- N1 Zr3 (R$\bar{3}$c, rhombohedral), Vac$_{\mathrm{Zr}}^{×}$ defect, 32-atom simulation cell: HSE06 hybrid DFT DOS near E$_F$ (about ±0.4 eV) 0.592 states/eV per atom
- BaMn2PAs (I4mm): DFT-LDA (remark: doubtful: the cells may be in different spin or electronic states, so their differences needn't come from the stated change) DOS near E$_F$ (about ±0.4 eV) 0.771 states/eV per atom
- Eu1 I4 La1 (C2/c, monoclinic): HSE06 hybrid DFT (remark: doubtful) DOS near E$_F$ (about ±0.4 eV) 0.119 states/eV per atom
- delta-Al$_3$Ni$_2$, As$_{\mathrm{Ni}}$ defect, substitution level 1/18: r2SCAN meta-GGA DOS near E$_F$ (about ±0.4 eV) 0.226 states/eV per atom
- Al3 Ga3 N4 P2 (P3m1, trigonal), C$_{\mathrm{N}}$ defect (site 3 of 4), substitution level 1/12: HSE06 hybrid DFT DOS near E$_F$ (about ±0.4 eV) 0.049 states/eV per atom
- Ir1 La2 Pt3 Si4 (P$\bar{4}$m2, tetragonal), Ga$_{\mathrm{Pt}}$ defect (4-fold site), substitution level 1/12: r2SCAN+rVV10 DOS near E$_F$ (about ±0.4 eV) 0.438 states/eV per atom
- W (Im$\bar{3}$m, cubic), La$_{\mathrm{W}}$ defect, x_La = 12.5%: HSE03 DOS near E$_F$ (about ±0.4 eV) 0.503 states/eV per atom
- H-phase Ti$_2$AlC, Nb$_{\mathrm{Ti}}$ defect, substitution level 1/16: HISS DOS near E$_F$ (about ±0.4 eV) 0.263 states/eV per atom
- Ba3Mg2In7 (C2/m): GGA-PBEsol DOS near E$_F$ (about ±0.4 eV) 0.463 states/eV per atom
- As3 Ga1 La2 Rh4 (C222, orthorhombic), Pt$_{\mathrm{Rh}}$ defect (site 2 of 3), substitution level 1/12: HSE06 hybrid DFT DOS near E$_F$ (about ±0.4 eV) 0.487 states/eV per atom
- In10 La2 Ni1 (I4/mmm, tetragonal), Vac$_{\mathrm{La}}^{×}$ defect, 26-atom simulation cell: r2SCAN+SOC (remark: doubtful) DOS near E$_F$ (about ±0.4 eV) 0.303 states/eV per atom
- Ca1 Co2 Ge1 Si1 (I4mm, tetragonal), Sn$_{\mathrm{Si}}$ defect, substitution level 1/5: r2SCAN+rVV10 DOS near E$_F$ (about ±0.4 eV) 0.464 states/eV per atom
- Ag2 Ca3 Zn1 (Cmmm, orthorhombic), H$_{\mathrm{i}}^{×}$ defect, 24-atom simulation cell: GGA-PBEsol DOS near E$_F$ (about ±0.4 eV) 0.647 states/eV per atom
- Al1 La2 Rh3 (R$\bar{3}$m, rhombohedral): rev-vdW-DF2 DOS near E$_F$ (about ±0.4 eV) 0.445 states/eV per atom
- Hf2Ti3C4 (C2/m), Si substituting for C (next to 1 Hf and 5 Ti), 1 in 12: HISS DOS near E$_F$ (about ±0.4 eV) 0.211 states/eV per atom
- Co3 Ga2 Mn1 (P$\bar{3}$m1, trigonal), Vac$_{\mathrm{Co}}^{×}$ defect (next to 4 Ga and 4 Mn), 36-atom simulation cell: r2SCAN meta-GGA (remark: doubtful) DOS near E$_F$ (about ±0.4 eV) 0.623 states/eV per atom, spin polarisation near the Fermi level -0.15 %, net μ$_{spin}$ per cell 30.03 Bohr magnetons, maximum site-projected spin moment 3.405 Bohr magnetons
- In3 Pd2 Y3 (P31m, trigonal): GGA-PBEsol DOS near E$_F$ (about ±0.4 eV) 0.588 states/eV per atom
- Au2 Cu1 Ta1 (P4/mmm, tetragonal), O$_{\mathrm{i}}^{×}$ defect, 32-atom simulation cell: HSE06 hybrid DFT DOS near E$_F$ (about ±0.4 eV) 0.458 states/eV per atom
- C6 Nb3 V2 W1 (Pm, monoclinic), Va$_{\mathrm{Nb}}^{×}$ defect (site 2 of 3), 24-atom simulation cell: rVV10 DOS near E$_F$ (about ±0.4 eV) 0.397 states/eV per atom
- Ni1 P3 Sr2 Zn2 (P6$_3$/mmc, hexagonal): GGA-PBEsol DOS near E$_F$ (about ±0.4 eV) 0.372 states/eV per atom, maximum site-projected spin moment 0.000 Bohr magnetons
- Cu2 Se1 Sn1 Te2 (Cmc2$_1$, orthorhombic): GGA-PBEsol DOS near E$_F$ (about ±0.4 eV) 0.338 states/eV per atom
- 6R-TaSe$_2$, Gd$_{\mathrm{Ta}}$ defect (site 2 of 2), substitution level 1/8: LDA+U DOS near E$_F$ (about ±0.4 eV) 0.516 states/eV per atom, spin polarisation near the Fermi level 3.12 %, net μ$_{spin}$ per cell 7.238 Bohr magnetons, maximum site-projected spin moment 6.913 Bohr magnetons
- C5 Hf2 W1 Zr2 (R3m, rhombohedral), Nb$_{\mathrm{Hf}}$ defect (site 2 of 2), substitution level 1/6: r2SCAN meta-GGA (remark: doubtful: the cells may differ in a second way, such as a distortion that only some of them made, so their differences needn't come from the stated change) DOS near E$_F$ (about ±0.4 eV) 0.171 states/eV per atom
- CdHg2Mg2S4Se (Imm2): DFT-LDA DOS near E$_F$ (about ±0.4 eV) 0.232 states/eV per atom